Simulation summary

Formula; System; Method; Remark; Decadic logarithm of the unimolecular rate constant (s⁻¹) for reaction of the adsorbed complex at 300 °C; Decadic logarithm of the unimolecular rate constant (s⁻¹) for reaction of the adsorbed complex at 400 °C
α-cristobalite SiO2(101) with 4.9 single silanols per nm²; "reaction O-BMe2* + NH3 → O-BMe(NH2)* + CH4 (co-reactant's ligand exchange; following O-H* + BMe3 → O-BMe2* + CH4; the grafted B is bonded to one O of the surface), 1.63 nm² cell"; transition-state theory on RPBE//r2SCAN+rVV10; r2SCAN+rVV10 missed its lab check on barriers; -1.7; 0.3